{"compound": "Cd5SSe4", "space_group": "I-4", "method": "PET-OMAD-S (machine-learned potential)", "minimum optical phonon frequency ω_min at the Γ point (imaginary modes negative) [cm-1]": 45.17}
{"compound": "FePt3Cu2", "space_group": "Cmmm", "method": "PET-OMat-S (machine-learned potential)", "minimum optical phonon frequency ω_min at the Γ point (imaginary modes negative) [cm-1]": 74.58}
{"compound": "PdNi4Cu4", "space_group": "I4/mmm", "method": "MACE-MPA-0 (machine-learned potential)", "minimum optical phonon frequency ω_min at the Γ point (imaginary modes negative) [cm-1]": 126.6}
{"compound": "Pb2SeO4F2", "space_group": "C2/c", "method": "SevenNet-0 (machine-learned potential)", "minimum optical phonon frequency ω_min at the Γ point (imaginary modes negative) [cm-1]": 29.32}
{"compound": "LaNiSiN", "space_group": "P4/nmm", "method": "PBEsol", "minimum optical phonon frequency ω_min at the Γ point (imaginary modes negative) [cm-1]": 109.9}
{"compound": "MnFe2F8", "space_group": "I-42m", "method": "CHGNet 0.3.0 (machine-learned potential)", "remark": "not the ground state", "minimum optical phonon frequency ω_min at the Γ point (imaginary modes negative) [cm-1]": 13.85}
{"compound": "Nb2Fe", "space_group": "I4/mcm", "method": "PET-OMat-S (machine-learned potential)", "minimum optical phonon frequency ω_min at the Γ point (imaginary modes negative) [cm-1]": 78.31}
{"compound": "CrCo4", "space_group": "I4/m", "method": "SevenNet-0 (machine-learned potential)", "minimum optical phonon frequency ω_min at the Γ point (imaginary modes negative) [cm-1]": 123.6}
{"compound": "CoNiCu", "space_group": "P4mm", "method": "EAM (force field)", "minimum optical phonon frequency ω_min at the Γ point (imaginary modes negative) [cm-1]": 99.47}
{"compound": "AsSeCl", "space_group": "C2/m", "method": "PBEsol+D3", "minimum optical phonon frequency ω_min at the Γ point (imaginary modes negative) [cm-1]": 69.61}
{"compound": "Cu2HfS3", "space_group": "C2/m", "method": "PET-MAD-S 1.6+D3(BJ) (machine-learned potential)", "minimum optical phonon frequency ω_min at the Γ point (imaginary modes negative) [cm-1]": -42.06}
{"compound": "Ru2IrCo", "space_group": "P-6m2", "method": "PBEsol", "minimum optical phonon frequency ω_min at the Γ point (imaginary modes negative) [cm-1]": 61.81}
{"compound": "LaIr2In2", "space_group": "I4/mmm", "method": "PET-MAD-S 1.6 (machine-learned potential)", "minimum optical phonon frequency ω_min at the Γ point (imaginary modes negative) [cm-1]": 62.14}
{"compound": "TaTi2Si3", "space_group": "P2/m", "method": "PBEsol", "minimum optical phonon frequency ω_min at the Γ point (imaginary modes negative) [cm-1]": 53.53}
{"compound": "ZrCr6Ge6", "space_group": "P6/mmm", "method": "PBEsol", "minimum optical phonon frequency ω_min at the Γ point (imaginary modes negative) [cm-1]": 113.3}
{"compound": "Mn2HfWO8", "space_group": "Cmmm", "method": "PET-OMat-S (machine-learned potential)", "remark": "not the ground state", "minimum optical phonon frequency ω_min at the Γ point (imaginary modes negative) [cm-1]": 90.81}
{"compound": "Pd3Ni2", "space_group": "C2/c", "method": "MEAM (force field)", "minimum optical phonon frequency ω_min at the Γ point (imaginary modes negative) [cm-1]": 88.01}
{"compound": "CdHg2Zn2Se5", "space_group": "I-4m2", "method": "PET-OMat-S (machine-learned potential)", "minimum optical phonon frequency ω_min at the Γ point (imaginary modes negative) [cm-1]": 23.54}
{"compound": "Mg6In8Ga", "space_group": "R-3", "method": "PBEsol", "minimum optical phonon frequency ω_min at the Γ point (imaginary modes negative) [cm-1]": 31.74}
{"compound": "YRhAu2", "space_group": "I-4m2", "method": "PBEsol", "minimum optical phonon frequency ω_min at the Γ point (imaginary modes negative) [cm-1]": 97.28}
{"compound": "MnTa2S6", "space_group": "C2/m", "method": "rVV10", "minimum optical phonon frequency ω_min at the Γ point (imaginary modes negative) [cm-1]": 22.92}
{"compound": "Mg3ZnAl3", "space_group": "P63/m", "method": "PBEsol", "minimum optical phonon frequency ω_min at the Γ point (imaginary modes negative) [cm-1]": 83.13}
{"compound": "Sc2SnO2", "space_group": "I4/mmm", "method": "LDA", "minimum optical phonon frequency ω_min at the Γ point (imaginary modes negative) [cm-1]": 66.53}
{"compound": "YIrZn", "space_group": "Cmcm", "method": "PBEsol", "minimum optical phonon frequency ω_min at the Γ point (imaginary modes negative) [cm-1]": 86.65}